Simulation summary

Crystal & System & Method & Remark & E_em for hole capture at q = 0 (vertical, if radiative) [eV] & Vertical valence-band-to-defect transition energy, initial charge +1 [eV] \\
\hline
monoclinic HfO₂ & Nᵢ–Hᵢ complex, net spin 1 μB at charge +1 and 0 μB at charge 0, in a metastable form at charge 0 & HISS & one charge is never the lowest (negative U); the host also self-traps holes; such values missed their lab check & 1.15 & 4.31 \\